First-principles data

When [TiO(C₂H₂O₃)(OH)₂]2− in water (distorted trigonal bipyramidal, singlet, ligand bound by 1 alcohol O and 1 carboxyl O; ligand, in any protonation state: glycolate) is calculated with B3LYP-D4/C-PCM with no outer waters, the bond length from Ti to the ligand's alcohol O is 1.953 Å, the distance from the Ti center to the coordinated carboxyl oxygen is 2.171 Å, the bond length R(Ti–O_oxo) is 1.690 Å, the length of the shortest Ti–OH bond is 1.922 Å and the maximum Ti–OH bond distance is 1.944 Å.